Calculated properties

HfO2(-111) (monoclinic, hydroxylated, 2.3 terminal OH nm⁻² + 2.3 bridging OH nm⁻²), surface Hf atom (bonded to 6 O, and to O of the adsorbate; 1.6 Å below the adsorbate-free surface's top heavy atom; one of 2 alike) beside the adsorbed product of the step O-H* + Si(OEt)4 → O-Si(OEt)3* + EtOH, surface coverage 0.76 nm⁻²
functional: r2SCAN on r2SCAN+rVV10 geometries
remark: the product may have lower forms
Bader charge on Hf in the ground state: 2.68 e
final-state Bader charge of Hf, including the core-hole charge: 2.83 e

silanol-terminated SiO2 (α-cristobalite, (101) face) with 4.9 single ≡Si–OH sites per nm², Hf atom (in Cl3H2HfO3Sn; bonded to 2 O and 3 Cl) of the adsorbed product of the step Sn-O-H* + HfCl4 → Sn-O-HfCl3* + HCl (earlier: SnCl4 binds at O-H and loses Cl as HCl, then H2O replaces the grafted group's Cl with OH, releasing HCl (three times)), surface coverage 0.61 nm⁻²
functional: r2SCAN on r2SCAN+rVV10 geometries
remark: the product may have lower forms
Bader charge on Hf in the ground state: 2.45 e
final-state Bader charge of Hf, including the core-hole charge: 2.50 e
screening electrons gained by the adsorbate with the core hole (Bader count, which overstates charge transfer): 0.11